Computed values

magnesium orthosilicate (P3̄m1), -2.4% biaxial strain in the (0001) plane by rMS-RPBEl => calculated band gap 5.32 eV [expt.: unstrained Mg2SiO4 (forsterite, Pnma): band gap 8.8 eV]
TlAlPo₂ (I4/mcm) by HSEsol => calculated band gap 0.62 eV